DFT results

Formula	Symmetry	Case	Theory	Emission bandwidth at 300 K for hole capture by a center of charge 0 [eV]
BaAg₂MgV₂O₈	P3̄	H interstitial defect (Hᵢ)	r²SCAN with HSE06 band edges	0.65